Simulation summary

## monoclinic Ti2Mo3Si4 (010) (P21/c), 13.2 Å thin film
r2SCAN+SOC results
remark: doubtful: it includes the strain energy of another functional's geometry
surface energy γ: 2.25 J/m2

## monoclinic Fe2Pd6Ag (100) (C2/m), 8.1 Å thin film
EAM (force field) results
surface energy γ: 1.82 J/m2

## orthorhombic RuNi5Al6 (010) (Cmmm), 18.4 Å thin film
DFT (LDA) results
E_vac − E_F: 4.83 eV

## VCr5 (Cmmm), (010) surface, 18.0 Å film
DFT-PBEsol results
computed E_g: 0.00 eV

## monoclinic Sc8C2N2SeS3 (C2/m)
DFT-r2SCAN results
mass density: 4.033 g/cm3
mean distance to the closest neighbouring atom: 2.390 Å
cell parameter a: 11.89 Å
lattice parameter b: 6.868 Å
c-axis length: 7.124 Å
β angle of the conventional unit cell: 123.8 degrees

## monoclinic ordered W0.5Mo0.5S2 (Cm)
r2SCAN+D3(BJ) results
cell parameter a: 12.45 Å
lattice parameter b: 3.172 Å
c-axis length: 5.495 Å
mass density: 6.312 g/cm3
mean distance to the closest neighbouring atom: 2.400 Å
β angle of the conventional unit cell: 98.47 degrees

## hexagonal Ta3NiS6 (P6322), V(Ta)^0 (site 1 of 2), vs. pure elements, 40 atoms/cell
DFT (LDA) results
remark: doubtful: it includes the strain energy of another functional's geometry
ΔE_f: 4.60 eV

## monoclinic Sr3Au4Cu2 (110) (C2/m), 8.3 Å thin film
DFT-PBEsol results
surface energy γ: 0.84 J/m2

## trigonal Ce2O2S (10-11) (P-3m1), 12.1 Å thin film
DFT-PBEsol results
mean distance to the closest neighbouring atom: 2.375 Å
z_max − z_min of the slab's atomic positions: 11.00 Å
shortest interatomic distance: 2.161 Å

## orthorhombic YbAuIn2 (001) (Cmcm), 11.3 Å thin film
MS-PBEl results
E_vac − E_F: 3.97 eV

## tetragonal HfPd2In (110) (P4/mmm), 7.1 Å thin film
DFT-PBEsol results
surface energy γ: 1.26 J/m2

## monoclinic Rb5H3Cl2 (C2/m), V(H)^0 (6-fold site), supercell size: 30 atoms
DFT-HSE06 results
computed largest spacing between adjacent energy levels near the Fermi level: 2.493 eV
computed occupied-unoccupied gap: 1.066 eV
total spin moment per cell: 1 Bohr magnetons
maximum local spin moment: 0.018 Bohr magnetons

## monoclinic SnPbGe10S2Se10 (Cm)
DFT-PBEsol results
remark: doubtful: it relaxed to a cell whose proportions differ from the given one's by over 8%
heat of formation: -0.29 eV/atom

## hexagonal RhNiP (10-10) (P-62m), 10.2 Å thin film
DFT-r2SCAN results
surface energy γ: 1.65 J/m2

## CdCo2F6 (P-31m), (10-10) surface, 13.4 Å film
BLYP results
remark: doubtful: it includes the strain energy of another functional's geometry
surface energy γ: 0.61 J/m2

## tetragonal MgC2 (P42/mnm), Se(C), 1 out of 32
DFT-r2SCAN results
total spin moment per cell: 2 Bohr magnetons
maximum local spin moment: 0.744 Bohr magnetons

## trigonal Ta3Nb4C3N4 (P3m1), O(N) (site 2 of 4), doped with 25% oxygen
DFT (LDA) results
density of states N(E) averaged over approximately E_F ± 0.4 eV: 0.367 states/eV per atom

## rhombohedral Ag4CoIr3Te8 (R-3m)
MACE-MPA-0 (machine-learned potential) results
C44: 10.36 GPa
highest phonon frequency at q = 0 for the cell used in the calculation: 231.7 cm-1
Poisson's ratio from the Hill-averaged bulk and shear moduli: 0.362

## rhombohedral MgRh3Zn2O8 (R-3m), V(O)^0 (next to 1 Mg, 2 Rh and 1 Zn), supercell size: 28 atoms
DFT-HSE06 results
remark: doubtful: the run may have ended in a false, metastable or unconverged electronic or spin state
density of states N(E) averaged over approximately E_F ± 0.4 eV: 0.235 states/eV per atom

## orthorhombic Nb3B4 (010) (Immm), 4.9 Å thin film
r2SCAN+rVV10 results
surface energy γ: 4.14 J/m2

## monoclinic Ag2CuAl (P2/m), V(Al)^0, supercell size: 32 atoms
DFT-PBEsol results
density of states N(E) averaged over approximately E_F ± 0.4 eV: 0.290 states/eV per atom

## rhombohedral YScN2 (R3m), V(Sc)^0 (site 2 of 4), supercell size: 48 atoms
r2SCANh results
remark: doubtful
total spin moment per cell: 1 Bohr magnetons

## monoclinic ordered Ba0.75Ca0.25Te (P2/c)
DFT-PBEsol results
⟨ε_∞⟩: 6.450
polarization-averaged long-wavelength refractive index: 2.540

## tetragonal Y2ScAs2 (P4/mbm), V(Y)^0, vs. pure elements, 30 atoms/cell
DFT-HSE06 results
remark: doubtful: it includes the strain energy of another functional's geometry
ΔE_f: 2.12 eV